Calculated properties

| formula | system | functional | remark | energy relative to the polar orthorhombic Pca2_1 film [meV per formula unit] |
|---|---|---|---|---|
| P21/c Hf0.5Zr0.5O2 | film constrained in plane to the (011) net of the polar phase, biaxially strained by 0%, own lowest-energy orientation, alloy modeled by one Hf16Zr16O64 SQS | DFT (PBEsol) | not checked against measurements | 51.0 |